First-principles data

Crystal & Symmetry & System & Method & Remark & Result \\
\hline
Co2ZnSn4 & R-3m & - & AM05 & - & D(E) averaged from about 0.2 eV below to about 0.2 eV above E_F 0.511 states/eV per atom \\
Pt4Zr4CN & No. 12 & - & optPBE-vdW & doubtful: it includes the strain energy of another functional's geometry & heat of formation 0.25 eV atom⁻¹ \\
Mn2Ag2AsS6 & No. 12 & FM spin arrangement & DFT-HSE06 & - & D(E) averaged from about 0.4 eV below to about 0.4 eV above E_F 0.199 states/eV per atom; DOS spin polarization near E_F 98.27 %; largest atomic spin magnetic moment 3.540 μ_B \\
Ga6AlPSb6 & No. 44 & - & DFT-HSE06 & - & theoretical direct band gap 0.928 eV; direction-averaged hole mass m_h (harmonic mean) 0.201 m₀ \\
CdSn2S3 & No. 139 & - & MACE-MPA-0 (machine-learned potential) & - & heat of formation -0.43 eV atom⁻¹ \\
RhPt8 & No. 139 & uniaxial strain ε = -1.5% along [001] & DFT-r2SCAN & - & D(E) averaged from about 0.2 eV below to about 0.2 eV above E_F 1.802 states/eV per atom; energy relative to the unstrained structure 1.433 meV per atom; uniaxial stress (tension positive) -2.205 GPa \\
ordered Sn0.5Ge0.5O2 & No. 65 & +2.4% (100) biaxial strain & mBEEF & - & electron effective mass 0.19 m₀ \\
P2TeS8 & No. 12 & - & revPBE0+SOC & - & theoretical direct band gap 2.363 eV \\
SrSn2Sb2 & No. 166 & - & MACE-MPA-0 (machine-learned potential) & - & V/N 33.1 Å³ per atom \\
ordered W0.5Mo0.5O3 & No. 123 & - & DFT-PBEsol & - & C33 612.5 GPa; C44 66.33 GPa; Hill-averaged Poisson ratio 0.276; speed of sound (longitudinal, polycrystalline) 8.406 km/s; polycrystalline shear wave velocity 4.676 km/s; Debye temperature from elastic constants 647.7 K \\
wurtzite InAs & P63mc & +1.6% biaxial strain in the (10-10) plane, other dimensions held & DFT-PBEsol & - & energy relative to the unstrained structure 4.982 meV per atom; average of the two in-plane principal stresses (tension taken as positive) 1.982 GPa \\
TiTa15 & No. 221 & - & DFT-HSE06 & - & theoretical VBM–CBM gap 0.00 eV \\
NbGa & No. 62 & - & DFT-HSE06 & - & Debye temperature from elastic constants 449.2 K \\
Sr2Au2CoO2Se2 & No. 139 & - & r2SCAN-L & - & magnetic moment per atom 0.26 μB per atom \\
Zr5SnN8 & No. 216 & - & DFT-PBEsol & - & Hill-averaged Poisson ratio 0.310; speed of sound (longitudinal, polycrystalline) 7.362 km/s; polycrystalline shear wave velocity 3.866 km/s; Debye temperature from elastic constants 542.3 K \\
ordered Ta0.5Nb0.5Zn3 & No. 123 & - & PBEsol+DMFT & - & largest persistent d-electron local moment in the paramagnet 0.143 μ_B; maximum instantaneous local moment of a d shell 1.769 μ_B; quasiparticle mass renormalization 1.066 \\